Computed values

Within r²SCAN on PBEsol geometries, random vacancies on the Al sublattice of tetragonal NbAl3 [No. 139] (D022 structure, 3.1 per 100 lattice sites, or 4% of the Al sites) is found to have a N(EF) of 0.37 states/(eV atom).
An isolated [110] nanowire with a diameter of 0.82 nm, made of tetragonal MoSi2 [No. 139] (18 atoms per repeat, as Mo6Si12) was studied in RPBE on rescaled r²SCAN geometries (remark: functionals differ widely on its moments; its moments gain little, and may vanish with more k-points), where its N(EF) equals 0.682 states/(eV atom).
An isolated [110] nanowire with a diameter of 0.8 nm, made of cubic AlIr [No. 221] (16 atoms per repeat, as Al8Ir8) was studied in PBEsol on rescaled r²SCAN geometries, where its N(EF) equals 0.317 states/(eV atom).
A substrate-free layer, 0.35 nm thick, parallel to the (001) plane of orthorhombic Ni2Si [No. 62] (6 atomic layers, both faces Ni-terminated and cut 0.64 Å above the next Si layer) was studied in RPBE on rescaled r²SCAN geometries, where its N(EF) equals 0.573 states/(eV atom).
Randomly placed Al atoms on Ti sites in Ti [P63/mmc] (3.1 per 100 lattice sites) was studied in r²SCAN on PBEsol geometries, where its N(EF) equals 0.79 states/(eV atom).
Random vacancies on the Ti sublattice of orthorhombic TiSi [No. 62] (6.2 per 100 lattice sites, or 12% of the Ti sites) was studied in GGA-PBEsol, where its N(EF) equals 0.54 states/(eV atom).
Random vacancies on the Zr sublattice of orthorhombic AlZr [No. 63] (6.2 per 100 lattice sites, or 12% of the Zr sites) was studied in r²SCAN on PBEsol geometries (remark: many defects may have changed form on relaxing), where its N(EF) equals 0.69 states/(eV atom).
Within GGA-PBEsol, randomly placed Ge atoms on Si sites in NiSi [Pnma] (6.2 per 100 lattice sites, or 12% of the Si sites) is found to have a N(EF) of 0.27 states/(eV atom).
Antisite disorder in RhAl [Pm-3m] (long-range order parameter 0.75, where 1 is ordered and 0 random) was studied in r²SCAN on PBEsol geometries, where its N(EF) equals 0.38 states/(eV atom) and its energy per atom relative to the perfect crystal equals 0.254 eV per atom.
A substrate-free layer, 0.76 nm thick, parallel to the (100) plane of cubic Rh [No. 225] (4 atomic layers, with 6.9 O atoms/nm² adsorbed in an ordered layer on the top face) was studied in RPBE on rescaled r²SCAN geometries, where its Fermi-level DOS normalized per conductor atom equals 1.85 states/(eV atom).
A free-standing 1.12 nm thick (10-10) film of MoP [P-6m2] (8 atomic layers, unlike faces with the top one P-terminated, with 9.7 H atoms/nm² adsorbed in an ordered layer on the top face) was studied in RPBE on rescaled r²SCAN geometries, where its Fermi-level DOS normalized per conductor atom equals 0.583 states/(eV atom).
Within PBEsol + non-self-consistent spin-orbit coupling on rescaled r²SCAN geometries, a substrate-free layer, 0.7 nm thick, parallel to the (110) plane of cubic Ta [No. 229] (3 atomic layers, with 6.5 O atoms/nm² adsorbed in an ordered layer on the top face) is found to have a Fermi-level DOS normalized per conductor atom of 1.32 states/(eV atom).